Calculated properties

Q: What does r2SCAN+rVV10//rev-vdW-DF2 give for Ir(hfac)(CO)2(ads) → Ir(CF3C(O)CC(CF3)O)(CO)2(ads) + H(ads) on Ir(111) bearing 4.3 C2H5 per square nanometre (1.61 nm² cell, hfac: hexafluoroacetylacetonate) (remark: the same calculation in rev-vdW-DF2 missed its lab check on clean surfaces' barriers; the barrier may be too high, as the path starts above the reactants' lowest state; any barrier to entering the layer is left out)?
A: The energy of the transition state relative to the gas-phase reactant is -1.03 eV.

Task: estimate the TASK on r2SCAN geometries result for zinc-doped GaSb (F-43m) with a dopant concentration of 2.7×10²⁰ atoms/cm³ (1.56% of the gallium replaced) (non-SOC calculation, ordered array of charge-neutral dopants, undoped r2SCAN+rVV10 cell parameters) (remark: not checked against measurements).
Answer: shift of the valence band edge on doping (aligned at the host's cores) 0.039 eV, spectral weight kept by the valence band edge 99 %, share of the valence band edge on Zn 0.7 %, shift of the conduction band edge on doping (aligned at the host's cores) 0.020 eV, spectral weight kept by the conduction band edge 98 % and share of the conduction band edge on Zn 0.2 %

Task: estimate the HISS result for a C vacancy near the interface of nitrided SiO2 on the polar faces of 4H-SiC (1.3 Å into the 4H-SiC from interface 1, the Si face, (0001), of 4H-SiC against nitrided SiO2, at a site bonded to 4 Si) (remark: one site in one model; the defect moves or rebonds away from this site; the same calculation in HSE06 missed its lab check).
Answer: transition level above valence band of 4H-SiC (+2/+1) 1.96 eV and transition level above valence band of 4H-SiC (+1/0) 2.40 eV

Q: What does harmonic transition-state theory on rev-vdW-DF2 give for the reaction ScCp2Cl* → ScCp2* + Cl* on Al/Sc-terminated Al3Sc(111) precovered with 10.3 H per nm² (2.03 nm² of surface per periodic cell) (remark: this method missed its lab check on clean surfaces' barriers; may be too fast, as any rise to the separated fragments isn't counted)?
A: The log10 of the forward rate constant in s⁻¹ (200 °C) is 6.5, the log10 of the forward rate constant in s⁻¹ (300 °C) is 7.5 and the log10 of the forward rate constant in s⁻¹ (400 °C) is 8.3.

Q: What does HSE06 on r2SCAN geometries give for an In atom (with a share of the trapped electrons; neighbours O at 2.12, 2.19, 2.23 and 2.45 Å; nearest metal In at 2.75 Å; 2.91 Å from the defect) at interstitial H (charge -1; as a hydroxyl; nearest metals Ga at 2.5 Å, In at 2.7 Å, Ga at 2.9 Å, In at 2.9 Å and Ga at 3.1 Å) in amorphous In-Ga-Zn oxide (In:Ga:Zn = 2:3:1) (remark: such values missed their lab check, which had only other elements; a learned potential made the glass; metals trap two of the electrons, and in HSE06 such forms are almost never as stable as charge +1)?
A: The quadrupole coupling C_Q of ¹¹⁵In is -418 MHz and the field-gradient asymmetry η is 0.43.

Task: estimate the r2SCAN+rVV10 on rescaled PBEsol geometries result for decohesion at a (110) layer of interstitial hydrogen atoms in cubic Fe (Im-3m) (4.55 H atoms/nm² (1 per 4 primitive surface cells), charge-neutral supercell, cleaved between atomic layers 1.97 Å apart) (remark: not checked against measurements).
Answer: change in the rigid work of separation per H atom (from the pure crystal's) -0.61 eV, peak traction (in rigid separation, estimated at PBEsol's peak opening) 34.8 GPa and relative change in the peak traction (from the pure crystal's, estimated at PBEsol's peak opening) -0.5 %

Task: estimate the HSE06 result for the Sn_Ga-Va_Ga associate in wurtzite GaN (P6_3mc) (charge 0, spin 1, about Cs symmetry, nucleus: Ga with 4 N at 1.88 to 1.97 Å, 3.86 Å from the atom with the most spin) (remark: the isotropic part lacks core polarization).
Answer: isotropic ⁶⁹Ga hyperfine coupling a -5.30 MHz and axial ⁶⁹Ga hyperfine coupling b (A∥ = a + 2b) 0.18 MHz

Task: estimate the r2SCAN+rVV10 result for a shorted FeCAP made of (001)-oriented Pca21 Hf0.5Zr0.5O2 and (111)-oriented, nitrogen-terminated TiN electrodes (8 cation planes thick, ordered alloy, rock-salt TiN strained to fit the film, abrupt single-domain model, polarization counted from cubic fluorite, with 1 O removed for each outermost cation at its top interface, polarized toward the top interface, at the interface that the polarization points toward) (remark: not checked against measurements; an electrode reconstructed; the film reconstructed here).
Answer: distance from the film's outermost cations to the electrode's first plane 1.35 Å, buckling of the electrode's first plane 0.24 Å and Bader charge of the nearer half of the electrode -9.48 e/nm²

Task: estimate the r2SCAN+rVV10//rev-vdW-DF2 result for NH3 on Ru(0001) precovered with C8H12 (1,5-cyclooctadiene) at 1.3 per nm² (1.59 nm² cell, cod: 1,5-cyclooctadiene) (remark: the same calculation in rev-vdW-DF2 missed its lab check on clean surfaces).
Answer: adsorption energy (negative if bound) -1.07 eV

Q: What does PBEsol on HSE06 geometries give for Pt on Si's site in 3C-SiC (F-43m) (3C polytype, charge -1, spin 3/2, about Td symmetry, nucleus: Si with 4 C at 1.85 to 1.90 Å, 3.1 Å from the atom with the most spin, mean of 12 alike)?
A: The net spin on the atom (in its Voronoi cell) is 0.032 electrons.

Task: estimate the r2SCAN+rVV10 result for the band of the rock of NH2 bonded to Si (the higher in wavenumber of 2 such; 2 modes per cell) at the reacting site after the step N-H* + HfCl4 → N-HfCl3* + HCl on β-Si3N4(10-10) with 4.5 NH2 and 4.5 NH per nm² (1.3 nm² cell) (remark: such values missed their lab check in r2SCAN+rVV10; the product may have lower forms).
Answer: harmonic wavenumber of the band's lowest mode 926 cm-1 and harmonic wavenumber of the band's highest mode 933 cm-1

Task: estimate the ωB97M-V//r2SCAN+rVV10 result for the reaction GaH* + F* + H2(g) → GaH2* + HF(g) at a top Ga atom (originally bonded to 5 F) on GaF3(01-12) at its fivefold site (2.01 nm² cell) (remark: not checked against measurements; a state may be metastable).
Answer: reaction energy of the ligand's uptake 1.29 eV

Q: What does HISS give for the point defect Pt_Zr in monoclinic ZrO2 (P2_1/c) (net spin moment: 1 μB for charge +1, 0 μB for charge 0) (remark: such values missed their lab check)?
A: The relaxation energy (charge +1, from the geometry of charge 0) is 1.11 eV, the Huang Rhys factor (charge +1, from the geometry of charge 0) is 29, the effective phonon energy (charge +1, along the +1/0 configuration coordinate) is 32 meV, the relaxation energy (charge 0, from the geometry of charge +1) is 1.15 eV, the Huang Rhys factor (charge 0, from the geometry of charge +1) is 28 and the effective phonon energy (charge 0, along the +1/0 configuration coordinate) is 36 meV.

Task: estimate the PBEsol on HSE06 geometries result for the Mg_Al-Sc_Al associate in wurtzite AlN (charge 0, spin 1/2, about Cs symmetry, nucleus: Al with 4 N at 1.89 to 1.90 Å, 2.86 Å from the atom with the most spin) (remark: the isotropic part lacks core polarization).
Answer: isotropic ²⁷Al hyperfine coupling a 4.13 MHz and axial ²⁷Al hyperfine coupling b (A∥ = a + 2b) 0.34 MHz

Task: estimate the harmonic transition-state theory on rev-vdW-DF2 result for the reaction Ru(acac)2(CO)2* → Ru(CH3C(O)CC(CH3)O)(acac)(CO)2* + H* on Al-terminated RuAl(100) precovered with 14.9 Al per nm² (1.61 nm² cell, acac: acetylacetonate) (remark: this method missed its lab check on clean surfaces' barriers; the layer is metastable; may be too fast, as any rise to the separated fragments isn't counted).
Answer: log10 of the reaction probability per collision from the gas (300 °C) -6.4

Task: estimate the PBEsol result for a (111) superlattice composed of the perovskites CaTiO3 and CaZrO3 ((m, n) = (3, 1) cation layers, stress σ = 0, space group P21/c) (remark: not checked against measurements).
Answer: lowest zone-center optical phonon (40-atom cell, no LO-TO splitting) 86 cm-1 and highest zone-center optical phonon (40-atom cell, no LO-TO splitting) 796 cm-1

Task: estimate the HSE06 result for the Sn_Hf-Zr_Hf associate in monoclinic HfO2 (P2_1/c) (charge -1, spin 1/2, about C1 symmetry, nucleus: O with 1 Zr at 2.02 Å, 1 Hf at 2.10 Å and 1 Sn at 2.10 Å, 2.1 Å from the atom with the most spin) (remark: this charge is never the stable one).
Answer: net p spin on the atom (in its PAW sphere) 0.046 electrons

Q: What does r2SCAN+rVV10//rev-vdW-DF2 give for Al(Me-amd)(CH3)2/CoAl(110) (Al/Co termination) (Me-amd: N,N'-dimethylacetamidinate) (remark: the same calculation in rev-vdW-DF2 missed its lab check on binding energies; a bond is so stretched that an adsorbate may be little more than its pieces; the slab's lower magnetic state isn't used)?
A: The harmonic free energy of adsorption at 10 Pa (400 °C) is -0.15 eV.

Q: What does HSE06 on r2SCAN+rVV10 geometries give for Pca2₁ ZrO2 with Mg on 6.25% and Mo on 6.25% of the cation sites (σ = 0, single SQS configuration, Zr28Mg2Mo2O64) (remark: not checked against measurements)?
A: The computed band gap (counting any defect levels) is 3.24 eV.

Task: estimate the RPBE result for an ordered alloy with Ca on 1 of 16 Cu sites in Cu (Fm-3m) (neutral Cu15Ca cell of symmetry Im-3m).
Answer: mean lattice constant a (of the host's cell) 3.777 Å

Q: What does RPBE give for He in an interstitial site at an edge ⟨a⟩ dislocation on the basal plane of hexagonal Co (P6_3/mmc) (dislocation with 1/3⟨11-20⟩ Burgers vector on the (0001) slip plane, line parallel to ⟨1-100⟩, supercell length 8.7 Å per defect along the line)?
A: The distance from He to its nearest atom (at the core) is 1.73 Å, the Löwdin charge of He (at the core) is 0.09 e, the Hirshfeld moment of He (at the core) is 0.01 μB, the distance of its best site from the core's centre is 4.3 Å and the excess Voronoi volume of its best site in the clean core is 3.1 %.

Q: What does HSE06+D3(BJ) give for S-on-O substitution near the interface between an amorphous HfO2 overlayer and a MoS2 monolayer (5.5 Å into the amorphous HfO2 from interface 2, at a site bonded to 3 Hf, Fermi level at the VBM of monolayer MoS2, against orthorhombic S8 and O2 molecules) (remark: one site in one model; not converged with the cell's size; its depth differs with its charge; not checked against measurements)?
A: The formation energy (charge +4) is -1.97 eV and the formation energy (charge +2) is 0.70 eV.

Task: estimate the transition-state theory on rev-vdW-DF2//r2SCAN+rVV10 result for the reaction B-O-H* + ZnEt2 → B-O-ZnEt* + C2H6 (next cycle's ligand exchange; following O-H* + BCl3 → O-BCl2* + HCl and then O-BCl2* + H2O → O-BCl(OH)* + HCl and then O-BCl(OH)* + H2O → O-B(OH)2* + HCl; the grafted B is bonded to one O of the surface) on SiO2(101) (α-cristobalite, 4.9 single silanols/nm²) (calculated in a cell of 1.63 square nanometers) (remark: r2SCAN+rVV10 missed its lab check on barriers).
Answer: log10 of the rate constant of crossing the barrier in s⁻¹ (from the adsorbed state, 300 °C) 7.9 and log10 of the rate constant of crossing the barrier in s⁻¹ (from the adsorbed state, 400 °C) 8.5

Q: What does r2SCAN+rVV10 give for Si DB with N_2O backbonding near the Si2N2O/Si(001) interface (3.4 Å into the amorphous Si2N2O from interface 2, total charge 0, reaction: Si• + HF → Si-F + H) (remark: one path at one site in one model; an end point may not be fully relaxed; not checked against measurements)?
A: The reaction energy from separated reactants to separated products is -0.11 eV.